First-principles data

the tetragonal Ta₂Ru₃(110) surface in I4/mmm, tetragonal (8.9 Å thick film) was studied in LDA, where its work function equals 4.5 eV. Within rev-vdW-DF2, HfV2SnS8 in Pm is found to have a net magnetic moment of 0.2 μB/atom. the tetragonal Sr₂FeMoO₆(100) surface in I4/m, tetragonal (11.0 Å thick film) was studied in r²SCAN (remark: doubtful), where its net magnetic moment equals 0.4 μB/atom. A Ru substitutional on Ti in γ-TiAl in P4/mmm, tetragonal (25% Ru-doped) was studied in LDA, where its density of states within about 0.4 eV of the Fermi level equals 0.792 states/eV per atom. Within r²SCAN, a Zn substitutional on Si in tetragonal NpPd₂Si₂ in I4/mmm, tetragonal (sublattice concentration 1/10) (remark: not the ground state; doubtful: it includes the strain energy of another functional's geometry) is found to have a substitution energy of 1.0 eV. A Mg substitutional on Au in trigonal Ba₃Au₂Zn₂As₄ in P3̄m1, trigonal (sublattice concentration 1/6) was studied in PBEsol (remark: doubtful), where its net spin moment of the cell equals 0.367 μB and its largest spin moment on one atom equals 0.007 μB. Within r2SCAN+D3(BJ)-ATM, the hexagonal TaAs(101̄0) surface in P6₃/mmc, hexagonal (11.6 Å thick film) is found to have a work function of 4.4 eV. Within WC, tetragonal SrMgPdSi₂ in I4̄m2, tetragonal is found to have a density of states within about 0.4 eV of the Fermi level of 0.344 states/eV per atom.